Crystal	Space group	Case	Functional	Remark	E_surf [J/m2]
Sc2Ta3C4 (001)	C2/m	13.7-Å-thick slab	MACE-MPA-0 (machine-learned potential)	-	1.59
HgPbO3 (11-20)	R-3	11.6-Å-thick slab	r2SCAN meta-GGA	-	0.81
RhBiSe (001)	P2_13	12.6-Å-thick slab	MACE-MPA-0 (machine-learned potential)	-	0.68
IrRh3 (100)	I4/mmm	9.5-Å-thick slab	HSE06 hybrid DFT	doubtful: it includes the strain energy of another functional's geometry	2.85
LiSrP (11-20)	P-6m2	4.2-Å-thick slab	r2SCAN+D4+SOC	-	0.71
W2Mo (001)	I4/mmm	9.4-Å-thick slab	DFT-LDA	doubtful: it includes the strain energy of another functional's geometry	4.40
La2CoAlO6	R-3	(11-20) surface, 10.7 Å film	WC	doubtful: it includes the strain energy of another functional's geometry	1.45
CaO2	C2/c	(010) surface, 7.1 Å film	HISS	doubtful: it includes the strain energy of another functional's geometry	1.35
Ca5Pd4Ag (110)	P4/mmm	9.9-Å-thick slab	DFT-LDA	doubtful: it includes the strain energy of another functional's geometry	0.88
InGeI3 (110)	Cmcm	8.3-Å-thick slab	DFT (PBEsol)	-	0.16
Cu6InSn	P-6m2	(11-20) surface, 13.6 Å film	r2SCAN meta-GGA	-	1.13
MgInBr3 (010)	Pnma	7.8-Å-thick slab	r2SCAN+rVV10	doubtful: it includes the strain energy of another functional's geometry	0.28
tetragonal Na3SbS4	P-421c	(100) surface, 10.6 Å film	r2SCAN meta-GGA	-	0.28
Ti4TaRu	C2/m	(010) surface, 4.5 Å film	optB88-vdW	doubtful: it includes the strain energy of another functional's geometry	2.24
ordered Cd0.6Zn0.4Se0.2Te0.8 (100)	I-4m2	8.8-Å-thick slab	DFT (PBEsol)	-	0.27
Ti3IrRh2	P4/mmm	(101) surface, 8.4 Å film	MS-PBEl	doubtful: it includes the strain energy of another functional's geometry	2.37
BaNi2Si (11-20)	R-3m	12.0-Å-thick slab	HISS	doubtful: it includes the strain energy of another functional's geometry	0.98
BaAg2GaGe (100)	P4/nmm	4.5-Å-thick slab	PET-OMAD-S (machine-learned potential)	-	0.72
Sc5RhAg4 (101)	P4/mmm	13.0-Å-thick slab	r2SCAN meta-GGA	-	1.42
TiPdSi (10-10)	P-62m	14.7-Å-thick slab	PET-MAD-S 1.6 (machine-learned potential)	-	2.20
Au2Sb	P63/mmc	(11-20) surface, 8.3 Å film	PET-OMAD-S (machine-learned potential)	-	0.89
Pt8Sb	I4/mmm	(110) surface, 11.9 Å film	r2SCAN meta-GGA	-	2.00
MgLaIrGe2 (100)	I-4m2	8.3-Å-thick slab	r2SCAN meta-GGA	-	1.27
HgZn2SSe2 (010)	Cm	8.0-Å-thick slab	r2SCAN+D4+SOC	doubtful: it includes the strain energy of another functional's geometry	0.43
K2OsBr6 (001)	C2/m	11.9-Å-thick slab	vdW-DF-C09	doubtful: it includes the strain energy of another functional's geometry	0.21
SrPt2As2 (010)	P2_1/c	6.7-Å-thick slab	mBEEF	doubtful: it includes the strain energy of another functional's geometry	0.73
SrCu2AsSb	P4/nmm	(100) surface, 6.6 Å film	HSEsol	doubtful: it includes the strain energy of another functional's geometry	0.80
Ti2AlN	P63/mmc	(10-10) surface, 12.8 Å film	MACE-MPA-0 (machine-learned potential)	-	2.46
KAu3Sn3	Pmmn	(100) surface, 7.0 Å film	HSE12s	doubtful: it includes the strain energy of another functional's geometry	0.46
Ca2RuRhO6	C2/m	(110) surface, 11.9 Å film	r2SCAN meta-GGA	doubtful: it includes the strain energy of another functional's geometry	1.56
RbSb2 (110)	C2/m	15.9-Å-thick slab	DFT (PBEsol)	-	0.48
HgZn2O3 (010)	Fdd2	5.1-Å-thick slab	r2SCAN meta-GGA	-	0.64